First-principles data

compound	space group	case	method	result
CaSnZr2O6	P4/mmm	-	GW (G0W0@PBE)	theoretical bandgap energy 3.53 eV
GeBi2Te4	R-3m	+2% biaxial strain in the (0001) plane, other dimensions held	LDA	average electron effective mass 0.12 mₑ